DFT results

GeF⁻ formation by gas-phase elimination of atomic H from GeHF⁻ by ωB97M-V//ωB97X-D3(BJ) (remark: not checked against measurements) → 0 K dissociation energy 2.79 eV
the gas-phase dissociation Te(vinyl)⁺ → Te + C2H3⁺ by ωB97M-V//ωB97X-D3(BJ) (remark: not checked against measurements) → 0 K dissociation energy 2.84 eV
MoO⁻ formation by gas-phase elimination of atomic F from MoOF⁻ by ωB97M-V//ωB97X-D3(BJ) (remark: not checked against measurements; a ground state's spin is unsure) → 0 K dissociation energy 6.21 eV
gas-phase dissociation MeCH=NH⁺ → CH2CHNH⁺ (rearranged) + H, parent molecule: ethanimine by ωB97M-V//ωB97X-D3(BJ) (remark: not checked against measurements) → 0 K dissociation energy 2.60 eV
gas-phase dissociation InMe(NH3)⁺ → In(NH3)⁺ + CH3 by ωB97M-V//ωB97X-D3(BJ) (remark: not checked against measurements) → 0 K dissociation energy 0.63 eV
gas-phase fragmentation of the WF5⁻ anion to F⁻ and neutral WF4 by ωB97M-V//ωB97X-D3(BJ) (remark: not checked against measurements) → 0 K dissociation energy 3.60 eV
the gas-phase dissociation In(SiCl3)Cl2⁺ → In(SiCl3)Cl⁺ + Cl by ωB97M-V//ωB97X-D3(BJ) (remark: not checked against measurements) → 0 K dissociation energy 1.27 eV
the gas-phase dissociation MoCl6⁻ → MoCl5⁻ + Cl by ωB97M-V//ωB97X-D3(BJ) (remark: not checked against measurements; far from the other functionals) → 0 K dissociation energy 1.66 eV
bond scission of LiCl⁺ in vacuum leading to separated Li⁺ and Cl by ωB97M-V//ωB97X-D3(BJ) (remark: not checked against measurements) → 0 K dissociation energy 0.51 eV
RuI2(CO)4⁻(g, loosely bound complex) → RuI(CO)4(g) + I⁻(g) by ωB97M-V//ωB97X-D3(BJ) (remark: not checked against measurements) → 0 K dissociation energy 0.95 eV
MnCl⁻ formation by gas-phase elimination of atomic Cl from MnCl2⁻ by ωB97M-V//ωB97X-D3(BJ) (remark: not checked against measurements) → 0 K dissociation energy 4.68 eV
gas-phase dissociation ZrF4(SMe2)⁻ (in loosely held pieces) → ZrF4⁻ + Me2S by ωB97M-V//ωB97X-D3(BJ) (remark: not checked against measurements) → 0 K dissociation energy 0.78 eV
reaction TaF2Cl2⁺(g) → TaFCl2(g) + F⁺(g) by ωB97M-V//ωB97X-D3(BJ) (remark: not checked against measurements; a ground state's spin is unsure; spin-contaminated) → 0 K dissociation energy 15.75 eV
the gas-phase dissociation AsO2⁺ → AsO⁺ + O by ωB97M-V//ωB97X-D3(BJ) (remark: not checked against measurements) → 0 K dissociation energy 1.36 eV
the gas-phase dissociation AlH2(NMe2)⁺ → AlH(NMe2) + H⁺ by ωB97M-V//ωB97X-D3(BJ) (remark: not checked against measurements) → 0 K dissociation energy 9.08 eV
gas-phase dissociation GaHEt2⁻ → GaEt2 + H⁻ by ωB97M-V//ωB97X-D3(BJ) (remark: not checked against measurements; the ion is at best metastable) → 0 K dissociation energy 2.63 eV